DFT results

SrPbTi2O6 in I-42m, +2% uniaxial strain along [001] by PBE -> total energy per atom referenced to zero strain 3.058 meV/atom, uniaxial stress (tension positive) 3.901 GPa
SnGeO4 in Pmn21, +4.5% uniaxial strain along [100] by rigid-ion Morse (force field) -> atomic volume 11 Å³ per atom
AgCu4NiSn2 in Amm2, +0.5% biaxial strain in the (100) plane by PBE -> electronic density of states near the Fermi level (within about 0.2 eV) 0.388 states/eV per atom
Al4Ga2PAs5 in No. 8 by MACE-MPA-0 (machine-learned potential) (remark: without LO-TO splitting) -> highest phonon wavenumber at q = 0 (without LO–TO splitting) 390 cm⁻¹
Ti2AlLiO6 in No. 25, lattice parameters set to LiAlZr2O6 values by PBEsol (remark: doubtful: the cells may differ in a second way, such as a distortion that only some of them made, so their differences needn't come from the stated change) -> orientationally averaged effective hole mass (harmonic average) 2.050 m_e
MoWS3Se in No. 8 by LDA -> orientationally averaged effective hole mass (harmonic average) 0.730 m_e
W2Se3Te in No. 187, P3m1-ordered, unlike-pair fraction 15% by LDA -> electron band mass 0.54 m_e
Hf2CaPbO6 in No. 121 by HSE06@PBE -> computed direct gap Eg,dir 4.835 eV
Pb2ZrTiO6 in P4mm, -3% uniaxial strain along [110], other dimensions held by SCAN (remark: doubtful) -> electron band mass 0.78 m_e
K2SnGeCl6 in P4/mmm, at 2 GPa by PBEsol -> ΔV/V -6.241 %
ScInGaAlS6 in R3, -1.5% biaxial strain in the (11-20) plane by MS2 -> computed direct gap Eg,dir 2.182 eV
Ir3Fe in No. 221 by optB88-vdW (remark: not the ground state) -> electronic density of states near the Fermi level (within about 0.2 eV) 1.330 states/eV per atom, spin polarisation of the electronic states near the Fermi level 29.74 %, shear modulus (VRH average) 154.8 GPa, Young's modulus (Voigt–Reuss–Hill average) 390.1 GPa, elastic modulus C11 426.4 GPa, elastic modulus C12 193.2 GPa
Chevrel-phase TlMo6Se8 by GFN1-xTB (tight binding) -> electronic density of states near the Fermi level (within about 0.4 eV) 0.840 states/eV per atom
PbGeI4 in C2/m by WC -> computed direct gap Eg,dir 1.363 eV
PdPtMg2 in No. 225 by r2SCAN -> atomic volume 16 Å³ per atom
CaS in Fm-3m, on the lattice of SrS by PBEsol -> mean distance to the closest neighbouring atom 2.988 Å, average distance from the Ca site to its 6 nearest neighbors 2.988 Å
Zr2BiKO6 in No. 25 by PBE -> atomic volume 15 Å³ per atom
WCoPtNi in Pmmm, +0.8% biaxial strain in the (001) plane by PBEsol -> electronic density of states near the Fermi level (within about 0.2 eV) 1.343 states/eV per atom, average Fermi velocity 2.210 10⁵ m/s, total energy per atom referenced to zero strain 2.059 meV/atom, half-trace of the in-plane stress tensor (compression negative) 3.210 GPa
MoW3Se8 in No. 25, ε_biax = +4.5% in the (010) plane by PBE -> computed direct gap Eg,dir 1.036 eV
Gd2FeB4 in Ibam by PBE+U -> cell length a 7.859 Å, b-axis length 10.70 Å, c lattice constant 5.176 Å
Ni2NH in P-4m2, at 16 GPa by PBE (remark: doubtful) -> electronic density of states near the Fermi level (within about 0.2 eV) 0.193 states/eV per atom
Zn2BeMgS4 in No. 160 by PBEsol -> minimum optical phonon frequency ω_min at the Γ point (imaginary modes negative) 52.00 cm⁻¹
Mo2WN3 in No. 194, at 7.5 gigapascals by r2SCAN -> electronic density of states near the Fermi level (within about 0.4 eV) 0.437 states/eV per atom
CoFe7 in No. 229, -3% axial strain along [110] at fixed cross-section by PBE -> mean distance to the closest neighbouring atom 2.411 Å, shortest Fe–X distance (X in the first shell) 2.411 Å, longest Fe bond length in the first coordination shell 2.460 Å